{"formula": "a free-standing (111) film of 6 cation layers cut from polar orthorhombic (Pca21) HfO2", "case": "polar axis c, 1×2 cell, with 2 × (OH⁻ added on the positive face and H⁺ added on the negative face), doped with 2 Y for Hf and 1 O vacancy per 90 Å² cell, dopants in the outermost cation layer at the polarization's negative face", "xc": "r²SCAN+rVV10", "remark": "this method missed its lab check", "yttrium segregation energy with respect to the slab center (negative values favor segregation) [eV per Y]": -1.342}